First-principles data

| Formula | Case | Theory | Remark | Initial-state (IS) core-level shift ΔEIS of O 1s, with the mean binding energy inside the defect-free amorphous In3GaZn2O8 taken as zero [eV] | O 1s final-state shift, referenced to the mean peak position in the interior of the pristine amorphous In3GaZn2O8 [eV] |
|---|---|---|---|---|---|
| bilayer of a-Al2O3 on top of a-In3GaZn2O8 | O atom (bonded to 2 Ga at 1.81 to 1.91 Å and 1 Zn at 1.94 Å; 2.7 Å from the defect's centre; 2.3 Å into the amorphous In3GaZn2O8 from the interface) at an O vacancy with added NH (charge +3; spin moment 1 μB; 1.0 Å into the amorphous In3GaZn2O8 from the interface) in a stack | PBEsol ΔSCF on HSE06 geometries | atoms' shifts narrowly missed their lab check; one small model of the interface; includes a wider rearrangement of the stack; atoms move off their sites | 0.33 | 0.36 |